crystal; case; theory; remark; ¹⁷O quadrupole coupling C_Q (eQV_zz/h) [MHz]; asymmetry parameter of the nuclear quadrupole interaction
amorphous InGaZnO4 (cooled at 3 K/ps); O atom (bonded to 1 In, 1 Ga and 1 Zn at 1.82 to 2.13 Å), defect-free, quenched sample 3; r2SCAN; "such values missed their lab check; a learned potential made the glass"; 4.57; 0.65